Crystal; Space group; Functional; Direct absorption onset at α = 1 μm⁻¹ [eV]; Calculated blueshift of the absorption onset from the bandgap [eV]; Direct absorption onset at α = 10 μm⁻¹ [eV]; α_dir(589 nm) [per μm]; Ideal solar cell efficiency for a 0.5 μm thick absorber with direct absorption only [%]
Ca₃AlN₃; Cmce; r2SCAN shifted to the HSE06 gap; 3.68; 0.37; 4.09; 0.00; 0.7